First-principles data

Formula, Case, Method, Remark, Result
clean W(110), "reaction HfCl4 → HfCl3* + Cl* at a full inhibitor layer of pinacolborane (bound by HBpin → BC6H12O2* + ½ H2; 2.7 per nm²), 1.48 nm² slab cell, gas phase at 10 Pa", transition-state theory on rev-vdW-DF2//r2SCAN+rVV10, "not checked against measurements; from a constrained structure, not a true saddle; the inhibitors move aside, over an unknown barrier; the top may be a constrained point on the way into the layer; with estimated vibrations", "kB T² d ln k/dT for the reaction from the adsorbed state at 250 °C 1.06 eV; log10 of the rate constant from the adsorbed state in s⁻¹ at 250 °C 1.4; log10(k_rev/s⁻¹) at 250 °C 3.8; log10 of the one-way (forward) rate per site in s⁻¹ at 250 °C, with no reverse reaction -8.3"
clean (100)-oriented TiN surface, "inhibitor layer of benzaldehyde (bound by benzaldehyde → benzaldehyde*), 1.78 nm² surface unit cell, packing density 0.6 molecules/nm²", transition-state theory on optB88-vdW//r2SCAN+rVV10, r2SCAN+rVV10 missed its lab check on layers' densities and losses, decadic logarithm of the molecular desorption rate constant in s⁻¹ at 150 °C -1.8; decadic logarithm of the molecular desorption rate constant in s⁻¹ at 250 °C 2.2; decadic logarithm of the molecular desorption rate constant in s⁻¹ at 350 °C 4.9; decadic logarithm of the molecular desorption rate constant in s⁻¹ at 450 °C 6.9
aminated m-HfO2(001) (3.8 μ-NH2 and 3.8 μ-OH per nm²), "reaction MoF6 → MoF5* + F*, A = 1.06 nm² per cell", r2SCAN+rVV10, other bonds change too; the slab has a lower form, newly formed Mo-O bond length in the product 1.74 Å; newly formed F-Hf bond length in the product 1.96 Å
"methylated amorphous SiO2 (a model of SiOCH), with 2.8 Si-CH3 and 1.4 OH per nm², carrying the product of O-H* + Ru(dmpd)2 → O-Ru(dmpd)* + Hdmpd", "H2 adsorbed, A = 1.45 nm² per cell", ωB97M-V//r2SCAN+rVV10, not checked against measurements; one patch of a glass that a learned potential made; the precursor's own reaction is doubtful; the slab may have a lower form, E_ads of the molecule (negative = bound) -0.59 eV